amine-functionalized monoclinic HfO$_{2}$(001) bearing 3.8 bridging NH$_{2}$ and 3.8 bridging OH groups per square nanometer, surface N atom (bonded to H and 2 Hf, and to Cl of the adsorbate; level with the adsorbate-free surface's top heavy atom) beside reacted Cl2 (split into Cl (on Hf) and Cl (on N)), coverage 0.95 × 10¹⁴ cm⁻² | HSE06 ΔSCF on r2SCAN+rVV10 geometries (remark: its lab check passed, but had no case like this; the surface is metastable, as it has a lower form; other products may be lower) | N 1s BE (vs. E$_{vac}$ of the adsorbate-free surface, one-point calibration to experiment): 403.23 eV
β-Si3N4(0001) with 6.0 OH and 6.0 NH per nm², surface N atom (bonded to 2 H and 2 Si; donating 2 H bonds to O; 1.3 Å below the adsorbate-free surface's top heavy atom) beside intact adsorbed AlMe2Cl, coverage 0.67 per nm² | PBEsol ΔSCF on r2SCAN+rVV10 geometries (remark: its lab check passed, but had no case like this; the surface is metastable, as it has a lower form; a bond of the surface opens) | N 1s BE (vs. E$_{vac}$ of the adsorbate-free surface, one-point calibration to experiment): 405.25 eV | binding energy offset of the nitrogen 1s photoemission peak from the substrate's own peak: 2.34 eV